compound	space group	theory	m$_e$* [m₀]
CuScSnS3	Cmcm	r²SCAN	0.66